DFT results

Crystal, Method, Remark, Thermochemical threshold at 0 K [eV]
gas-phase dissociative electron attachment e⁻ + BHMeCl → BHCl⁻ + CH3, B2GP-PLYP-D3(BJ)//ωB97X-D3(BJ), not checked against measurements, 3.89
the gas-phase dissociative ionization e⁻ + ZrF2(OH)2 → ZrF(OH)2⁺ + F + 2 e⁻, r2SCAN-D4//ωB97X-D3(BJ), not checked against measurements, 13.47